Computed values

Sb₃GaN₂As₂ (space group #38) by DFT-r2SCAN -> mean density of states in a window of roughly ±0.2 eV centred on EF 0.139 states/eV per atom
Nb₂BC (space group #38) by DFT-PBEsol -> lowest optical-branch frequency at the BZ center (negative for an imaginary mode) 152.9 cm^-1
GaAlP₂ (space group #115), under biaxial strain of +1% in the (001) plane, other dimensions fixed by DFT-r2SCAN -> strain energy 2.428 meV/atom, average of the two in-plane principal stresses (tension taken as positive) 1.980 GPa
ZrTaNb2 (space group Fm-3m) by DFT-HSE06 -> mean density of states in a window of roughly ±0.2 eV centred on EF 1.281 states/eV per atom, Fermi velocity averaged over the Fermi surface 5.504 10⁵ m/s
Cu2HgSnSe2Te2 (space group Fmm2) by DFT-PBEsol -> formation energy -0.17 eV per atom
PbZn₃Te₄ (space group #215) by optB88-vdW -> formation energy -0.33 eV per atom
Hf₂SnSSe₅ (space group #156), [112̄0] axis strained uniaxially by +2.4% by r2SCAN+D3(BJ) -> a-axis length 3.763 Å, cell length c 18.45 Å, density 6.535 g/cc, mean nearest-neighbour distance 2.644 Å, minimum first-shell distance around Sn 2.681 Å, d_max from Sn to its first coordination shell 2.712 Å
GeSi7 (space group I-42m), +3% biaxial strain in the (001) plane, other dimensions held by GFN1-xTB (tight binding) -> strain energy 20.34 meV/atom, average of the two in-plane principal stresses (tension taken as positive) 4.354 GPa
Sn₂Pb₃Si₃ (space group #35) by PET-MAD-S 1.6 (machine-learned potential) -> V/N 31.1 A^3/atom
Sn₃Ge₂SiN₈ (space group #160), at 3 gigapascals by DFT-r2SCAN -> V/N 11.1 A^3/atom
BaSrN₆Cl₂ (space group #6) by SevenNet-0 (machine-learned potential) -> formation energy -0.97 eV per atom
pyrite-type lead dioxide (space group #205) by CAM-B3LYP -> calculated band gap Eg 2.43 eV [lab value: PbO2 (β, P42/mnm): optical gap = 1.7 eV]
Zn4S3Te (space group Cm) by r2SCAN+SOC (remark: doubtful: it includes the strain energy of another functional's geometry) -> formation energy -0.82 eV per atom
LiH₃S₂ (space group #12) by rVV10 -> me* 0.47 m_0
CuAu-ordered GaAlN₂ (space group #115) by DFT-HSE06 (remark: doubtful: it includes the strain energy of another functional's geometry) -> formation energy -1.06 eV per atom
Pt₄Pd₆LiAu (space group #139) by AM05 -> mean density of states in a window of roughly ±0.4 eV centred on EF 1.325 states/eV per atom
K₂AgIrCl₆ (space group #164) by DFT-PBEsol -> lowest optical-branch frequency at the BZ center (negative for an imaginary mode) -29.22 cm^-1
Ag₂HgSiSe₃Te (space group #8) by vdW-DF3-opt2 -> calculated band gap Eg 0.00 eV
Bi₂Te₂O₇ (space group #12) by DFT-PBEsol -> VRH shear modulus G 22.94 GPa, Hill Young's modulus EH 56.45 GPa, isotropic Poisson ratio (VRH) 0.230, polycrystalline longitudinal sound velocity 2.996 km s⁻¹, polycrystalline transverse sound velocity 1.773 km s⁻¹
Cs₄AuI₂Cl (space group #10) by SevenNet-l3i5+D3(BJ) (machine-learned potential) -> bulk modulus 11 GPa
monoclinic silver carbonate, [001]–[010] shear strain: +2.25% by DFT (LDA) -> calculated band gap Eg 0.43 eV [lab value: unstrained Ag2CO3 (monoclinic, P21/m): band gap = 2.5 eV]
Ca₂Au₂AsP (space group #8) by DFT (LDA) -> mean density of states in a window of roughly ±0.4 eV centred on EF 0.252 states/eV per atom, ΔH_mix relative to CaAuAs (P6̄m2) and CaAuP (P6̄m2) -2.029 meV/atom
HfIn₂Ga (space group #119) by r2SCAN+SOC -> calculated band gap Eg 0.00 eV
BaAlZn₂ (space group #225) by optB88-vdW (remark: doubtful: it includes the strain energy of another functional's geometry) -> formation energy -0.14 eV per atom